First-principles data

With DFT-r2SCAN, we obtain for Pd3ThSe4 (space group Pm-3n) a formation enthalpy of -0.9 eV per atom.
Calculations on SrGaC3 (space group R-3m) with DFT-r2SCAN yield a formation enthalpy of -0.3 eV per atom.
With DFT-r2SCAN, we obtain for Ba3Dy4O9 (space group R3) a formation enthalpy of -3.5 eV per atom.
With r2SCAN+rVV10, we obtain for Sc3PbB (space group Pm-3m) a formation enthalpy of -0.6 eV per atom.
Calculations on sulvanite-type Cu3TaSe4 with r2SCAN+rVV10 yield a formation enthalpy of -0.6 eV per atom.
Calculations on HfIrGa (space group P-62m) with DFT-r2SCAN yield a formation enthalpy of -0.9 eV per atom.
Calculations on LiTlF4 (space group I41/a) with r2SCAN+rVV10 yield a formation enthalpy of -2.5 eV per atom.
With DFT-r2SCAN, we obtain for Pt3Ga2Si4 (space group P-3m1) a formation enthalpy of -0.5 eV per atom.
With r2SCAN+rVV10, we obtain for In2O(PO4) (space group P-1) a formation enthalpy of -2.1 eV per atom.
With r2SCAN+rVV10, we obtain for β-AgI (space group P63mc) a formation enthalpy of -0.2 eV per atom. Experimentally, it has a formation enthalpy of -14.91 kcal/mol (iodargyrite, 298 K).
Calculations on CuPt7O16 (space group P-1) with DFT-r2SCAN yield a formation enthalpy of -0.6 eV per atom.
With DFT-r2SCAN, we obtain for LaCuC (space group C2/m) a formation enthalpy of -0.2 eV per atom.
Calculations on LiSbO3 (space group Fddd) with DFT-r2SCAN yield a formation enthalpy of -1.8 eV per atom.
With r2SCAN+rVV10, we obtain for Nb2Sn5 (space group P-1) a formation enthalpy of -0.1 eV per atom.
With DFT-HSE06, we obtain for Zn2ThGe4O12 (space group P4/nbm) a formation enthalpy of -2.0 eV per atom.
With r2SCAN+rVV10, we obtain for GdSBr (space group R-3m) a formation enthalpy of -2.2 eV per atom.
With DFT-r2SCAN, we obtain for TiNb3S6 (space group P6322) a formation enthalpy of -1.5 eV per atom.
With DFT-r2SCAN, we obtain for CuHgSBr (space group Pbam) a formation enthalpy of -0.4 eV per atom.
Calculations on ThPt2 (space group I4/mmm) with r2SCAN+rVV10 yield a formation enthalpy of -1.3 eV per atom.
With DFT-r2SCAN, we obtain for BaCu (space group R-3m) a formation enthalpy of 0.0 eV per atom.
Calculations on BaSi7N10 (space group Pc) with DFT-r2SCAN yield a formation enthalpy of -1.3 eV per atom.
With DFT-r2SCAN, we obtain for RhInSn (space group F-43m) a formation enthalpy of -0.4 eV per atom.
With DFT-r2SCAN, we obtain for Nd2AlO3N (space group I4mm) a formation enthalpy of -3.0 eV per atom.
Calculations on NiAs-type MgTe (space group P63/mmc) with r2SCAN+rVV10 yield a formation enthalpy of -1.0 eV per atom. When MgTe (phase not stated) is measured, the formation enthalpy is -50 kcal/mol (298 K).
With DFT-PBEsol, we obtain for YPtGe2 (space group Immm) a formation enthalpy of -0.9 eV per atom.
With DFT-r2SCAN, we obtain for Cs2Ag3TeBr3 (space group P21) a formation enthalpy of -1.0 eV per atom.
With DFT-PBE, we obtain for BaRhGa (space group P4/nmm) a formation enthalpy of -0.6 eV per atom.
Calculations on ZrIr5AuAl3 (space group I4/mmm) with DFT-r2SCAN yield a formation enthalpy of -0.9 eV per atom.
With r2SCAN+rVV10, we obtain for TlOCl (space group C2/m) a formation enthalpy of -0.9 eV per atom.
With DFT-r2SCAN, we obtain for CuScTe2 (space group I-42d) a formation enthalpy of -0.8 eV per atom.
With DFT-r2SCAN, we obtain for YScGeI (space group P3m1) a formation enthalpy of -0.9 eV per atom.
Calculations on Cs2B9C2N7 (space group Amm2) with DFT-r2SCAN yield a formation enthalpy of -1.1 eV per atom.